DFT results

Formula; Symmetry; Theory; Result; experimental value
La2IrSi3; P6/mmm, no. 191; r2SCAN; "Si 3p orbital occupancy per atom 2.9; Si 3p-band center vs. EF (occupied states) -3.24 eV"; -
NbV2Pt; P4_2/mmc, no. 131; r2SCAN; "CIELAB lightness L* 84; color coordinate a* -1; CIELAB yellow-blue coordinate b* 2; C* value in CIELAB color space 2"; -
La3NiInS7; P6_3, no. 173; r2SCAN; "calculated dE_g^dir/d ln V 0.94 eV; d ln M/d ln V 0.08; hydrostatic bulk modulus 55.7 GPa"; -
YRhBi; P-62m; r2SCAN; calculated energy gap 0.00 eV; -
Hf2NiZnN; P4/nmm; r2SCAN; "real permittivity ε′ at 633 nm -2.3; imaginary permittivity ε″ at 633 nm 19"; -
Fr2RbNiF6; I4/mmm; r2SCAN+U; average volume per atom 19.4 Å3/atom; -
Rb4TlAc3O8; R-3m, no. 166; r2SCAN; "E above hull 52 meV/atom; cohesive energy Ec 4.69 eV/atom; ρ 6.92 g/cm3; heat of formation with spin-orbit effects included -2.282 eV/atom"; -
Ag4SnSb; P4mm, no. 99; r2SCAN; average volume per atom 20.8 Å3/atom; -
NiTi3S6; P-31c, no. 163; r2SCAN; "m(Ni) 0.94 μB; m(S) 0.05 μB"; -
Fe2TiO4; C2/c; r2SCAN+U; formation enthalpy -2.25 eV/atom; Fe2TiO4 (spinel, Fd-3m): formation enthalpy = -356 kcal/mol (298 K)
CaAg3In2; C2/m, no. 12; r2SCAN; DOS(EF) 0.35 per eV per atom; -
Ni5Rh6Ga; Immm, no. 71; r2SCAN; "Ni 3d orbital occupancy per atom 8.7; Ni 3d-band center vs. EF (occupied states) -2.27 eV; Rh 4d orbital occupancy per atom 8.3; Rh 4d-band center vs. EF (occupied states) -2.83 eV; Ga 4s orbital occupancy per atom 1.2; Ga 4s-band center vs. EF (occupied states) -7.51 eV"; -